[PET-OMAD-S (machine-learned potential)] α-GeTe (R3m), (11-20) surface, 8.3 Å film: surface energy = 0.32 J/m²
[MACE-MPA-0 (machine-learned potential)] alpha-cristobalite GeO2 (001) surface, 5.5 Å slab: surface energy = 1.35 J/m²
[rev-vdW-DF2] TiNb2CN2 (I4mm), (110) surface, 4.4 Å film (remark: doubtful: it includes the strain energy of another functional's geometry): surface energy = 1.72 J/m²
[MACE-MPA-0 (machine-learned potential)] BaHg (110) surface (Pm-3m), 14.4 Å slab: surface energy = 0.32 J/m²
[PBE] cubic K2SiF6 (110) surface (Fm-3m), 5.8 Å slab: surface energy = 0.16 J/m²
[PBEsol] IrRh2Al3 (001) surface (C2/m), 19.0 Å slab: surface energy = 2.01 J/m²
[PBEsol] InGaO3 (0001) surface (R-3), 18.8 Å slab: surface energy = 1.19 J/m²
[PBE] PbSnO2 (110) surface (Imma), 7.9 Å slab: surface energy = 0.35 J/m²
[PBE] ordered Hf0.5Zr0.5N (11-20) surface (P-6m2), 4.7 Å slab (remark: doubtful: it includes the strain energy of another functional's geometry): surface energy = 2.55 J/m²
[PBEsol+D3(BJ)] chalcopyrite AgAlTe2 (110) surface, 6.6 Å slab (remark: doubtful: it includes the strain energy of another functional's geometry): surface energy = 0.58 J/m²
[r2SCAN] YB6 (111) surface (Pm-3m), 7.1 Å slab (remark: doubtful: it includes the strain energy of another functional's geometry): surface energy = 1.42 J/m²
[PET-MAD-S 1.6 (machine-learned potential)] AuAg (R-3m), (11-20) surface, 7.2 Å film: surface energy = 1.11 J/m²
[PBE] ordered Cd0.5Hg0.5Se (11-20) surface (P3m1), 4.4 Å slab: surface energy = 0.13 J/m²
[PBEsol] Hf2TiC3 (10-10) surface (P-3m1), 5.5 Å slab: surface energy = 4.08 J/m²
[PBEsol] ZrN (10-10) surface (P6_3/mmc), 8.2 Å slab: surface energy = 1.77 J/m²
[PBE] ordered InP0.5Sb0.5 (11-20) surface (P3m1), 4.4 Å slab (remark: doubtful: it includes the strain energy of another functional's geometry): surface energy = 0.27 J/m²